First-principles data

BaInBi in P3m1 was studied in PBEsol, where its formation energy equals -0.61 eV per atom.

Li3TaS3Te in R3m was studied in LDA, where its hole mass (harmonic mean over directions) equals 1.755 m_e, its shear modulus (Hill average) equals 4.87 GPa, its Young's modulus (Hill average) equals 12.70 GPa, its elastic constant C11 equals 19.50 GPa and its elastic constant C12 equals 6.14 GPa.

Within r²SCAN, In4NSbPAs in Cm (uniaxially strained by +1.5% along [010]) (remark: without LO-TO splitting) is found to have a highest zone-center phonon of 497 cm⁻¹.

osbornite (TiN) (+1% biaxial strain parallel to (001)) was studied in r²SCAN, where its density equals 5.335 g/cm³, its mean distance to the nearest neighbour equals 2.108 Å, its shortest distance from Ti to its first shell of neighbours equals 2.108 Å, its longest distance from Ti to its first shell of neighbours equals 2.137 Å and its strain normal to the (001) plane equals -0.397 %. As measured, unstrained TiN (Fm-3m) has a density of 5.43 g/cm³ (theoretical density).